Computed values

* SnWO4 (P21/c): DFT (r2SCAN) O 2p PDOS per atom integrated over occupied states 4.8, DOS-weighted average of E − E_VBM over occupied O 2p states -3.70 eV
* CaBe2Ge2-type Ni2LaAs2: DFT (r2SCAN) La 5d partial density of states at the Fermi level per eV per La atom 0.27, La 4f partial density of states at the Fermi level per eV per La atom 0.067, Ni 3d partial density of states at the Fermi level per eV per Ni atom 0.49, As 4s partial density of states at the Fermi level per eV per As atom 0.020, As 4p partial density of states at the Fermi level per eV per As atom 0.23
* RbRhVCl6 (P312): r²SCAN+U+rVV10 μ_0M_s 0.14 T
* La4PtIn (F-43m): DFT (r2SCAN) La 5d PDOS per atom integrated over occupied states 2.2, lanthanum 5d band centre (filled states only, Fermi level at zero) -1.49 eV, La 4f PDOS per atom integrated over occupied states 0.1, lanthanum 4f band centre (filled states only, Fermi level at zero) -1.48 eV, Pt 5d PDOS per atom integrated over occupied states 8.8, platinum 5d band centre (filled states only, Fermi level at zero) -3.73 eV
* BaLa2Te5O14 (C2/c, No. 15): DFT (r2SCAN) hole effective mass along the b axis 1.8 m₀, mh* (18° from a*) 2.1 m₀, hole effective mass at 18 degrees from the crystallographic c direction 13 m₀
* MnPbK2Cl6 (C2/m, No. 12): r²SCAN+U+rVV10 electron band mass 1.20 m₀
* NpPu4O10 (I4/m): DFT (r2SCAN) enthalpy of formation -3.61 eV per atom
* ZnAg3Ca2 (Fmmm, No. 69): DFT (r2SCAN) CIELAB lightness 88, a* -2, CIE b* -2, CIELAB chroma C* 3